formula, symmetry, case, method, surface energy [J/m^2]
titanium rhenium boride Ti₂ReB₂, "P4/mbm, No. 127", (201) surface plane, r2SCAN, 3.38